First-principles data

ZnGe2O5 (space group Cmcm) / hybrid DFT (HSE06) / V/N 10.7 Å³/atom